Computed values

According to DD-PBE0 on HSE06 geometries, a nearest-neighbor V_Al–Si_Al pair in alpha-alumina [R-3c] (charge -1, spin 1/2, about C1 symmetry, nucleus: Al with 6 O at 1.84 to 1.99 Å, 1.99 Å from the atom with the most spin) (remark: the isotropic part lacks core polarization) has a ²⁷Al isotropic hyperfine coupling constant of -12.3 MHz and an axial part b of the aluminum-27 hyperfine interaction (A∥ = A_iso + 2b) of 1.05 MHz. At the harmonic transition-state theory on r²SCAN+rVV10//rev-vdW-DF2 level, the reaction cyclo[C(C(C)(CH3))CHCHC(CH3)CHCH]* → cyclo[C(C(C)(CH3))CHCHC(CH2)CHCH]* + H* on Ru(0001) (remark: the same calculation in rev-vdW-DF2 missed its lab check on barriers) shows a log10 of the forward rate coefficient in s⁻¹ at 200 °C of 8.5, a log10 of the forward rate coefficient in s⁻¹ at 300 °C of 9.2, a log10 of the forward rate coefficient in s⁻¹ at 400 °C of 9.7 and a log10(k_rev/s⁻¹) at 300 °C, per site at unit coverages of 5.0. According to RPBE//rev-vdW-DF2, the reaction Al(C2H5)(EtCp)* → Al(EtCp)* + C2H5* on Al/Co-terminated CoAl(110) (remark: the program warned about an electronic state) has a barrier height from the adsorbed reactant to the transition state of 1.51 eV. According to rev-vdW-DF2//r²SCAN+rVV10, the ligand transfer O* + NbCl5 → O-NbCl4* + Cl*, which hands Cl to a top Zn atom (originally bonded to 3 O) on bare wurtzite ZnO(10-10) (1.34 nm² cell) (remark: not checked against measurements) has a reactant adsorption energy before reaction (negative means binding) of -3.33 eV, a reaction energy from the separated reactants to the product of -3.51 eV and a reaction energy relative to the separated reactants, at the most favorable site found of -3.60 eV. At the r²SCAN+rVV10 level, wurtzite-structure ZnO with 25% of its cation sites occupied by Ca ((0001) film, in-plane biaxial strain -1%, a single quasi-random Zn36Ca12O48 configuration) shows a mass density ρ of 4.898 g/cm3, an effective polar phonon frequency normal to the c axis of 399 cm-1 and an effective polar phonon frequency parallel to c of 348 cm-1. At the r²SCAN+rVV10//rev-vdW-DF2 level, surface-bound CHCC on aluminum-terminated Al3Ta(110) (remark: the same calculation in rev-vdW-DF2 missed its lab check) shows an energy of formation from CH4(g) and H2(g) of 4.53 eV. At the RPBE//r²SCAN+rVV10 level, the removal of one surface atom as PtH(g) on initially clean Pt(111) after adsorption of 11.2 H atoms per nm² (in-plane supercell area: 0.80 nm2) (remark: not checked against measurements; an upper bound) shows a minimum removal energy over the sites sampled, any ligands coming from the surface of 4.03 eV. At the PBE0-D3(BJ)//ωB97X-D3(BJ) level, the dissociative attachment process e + GaFBr → F + GaBr⁻ in the gas phase (remark: not checked against measurements) shows a thermodynamic threshold energy at 0 K of 2.73 eV. According to scalar-relativistic r²SCAN, an isolated pair of neutral Be and Sn atoms (lowest electronic state found, spin-unrestricted) has a spin-squared expectation value ⟨S²⟩ at 0.125 Å of 0.00, a spin-squared expectation value ⟨S²⟩ at 0.15 Å of 0.00, a spin-squared expectation value ⟨S²⟩ at 0.2 Å of 0.00, a spin-squared expectation value ⟨S²⟩ at 0.25 Å of 0.00, a spin-squared expectation value ⟨S²⟩ at 0.3 Å of 0.00 and a spin-squared expectation value ⟨S²⟩ at 0.35 Å of 0.00. According to optB86b-vdW, single-layer H-MoTe2 capped with an antiparallel PtS2 monolayer in the AbA BaC arrangement (site order bottom to top, uppercase = anion, coherently strained layers) (remark: not checked against measurements; sensitive to the choice of valence shells) has an interlayer gap Δz between the interfacial atomic planes of 3.159 angstrom. According to DD-PBE0 on HSE06 geometries, a nearest-neighbor F_i–Sn_Si pair in diamond cubic silicon [Fd-3m] (charge 0, spin 1/2, about Cs symmetry, nucleus: Si with 4 Si at 2.33 to 2.36 Å, 5.44 Å from the atom with the most spin) (remark: this charge is never the stable one; probably depends on the cell's size) has an atomic spin population (Voronoi partitioning) of 0.015 electrons. According to r²SCAN, YRu2Si2 [I4/mmm] (remark: not checked against measurements) has an electron-phonon interaction constant lambda of 0.289, a λ_tr along the a axis of 0.302, a c-axis transport electron–phonon coupling constant of 0.307 and an ω_log of 21.3 meV. At the r²SCAN + T-matrix and Boltzmann transport level, Pb on Al's site in wurtzite AlN [P63mc] (charge +1, no free-carrier scattering, averaged over directions) (remark: this method missed its lab check on dopants that give free carriers; the defect's scattering is probably a little low) shows a defect density required to reduce the lattice thermal conductivity by 10% at 300 K of 1.3e+18 cm⁻³ and a defect density required to reduce the lattice thermal conductivity by 50% at 300 K of 3.9e+19 cm⁻³. At the r²SCAN level, Li2PdAl [F-43m] (remark: not checked against measurements) shows a square of the Drude plasma energy, (ħω_p)² of 58.0 eV². According to LAK on r²SCAN geometries, a Ga atom (bonded to 4 O at 1.82 to 1.90 Å) in amorphous In-Ga-Zn oxide (In:Ga:Zn = 4:2:3) (defect-free, quenched sample 4) (remark: such values missed their lab check; a learned potential made the glass) has a ⁷¹Ga quadrupolar coupling constant C_Q of 17.1 MHz. According to r²SCAN, an In atom (with a share of the trapped electrons; neighbours O at 2.21, 2.27, 2.40 and 2.50 Å; nearest metal Zn at 2.63 Å; 2.54 Å from the defect) at interstitial H (charge -1; as a hydroxyl; nearest metals In at 2.5 Å, Zn at 2.7 Å, In at 2.7 Å, In at 2.8 Å and Zn at 3.1 Å) in amorphous In-Ga-Zn oxide (In:Ga:Zn = 3:1:1) (remark: a learned potential made the glass; it may ionize in a larger cell; metals trap two of the electrons, and in HSE06 such forms are almost never as stable as charge +1) has a Δn_s in the atomic sphere relative to the same atom without the defect of 0.24.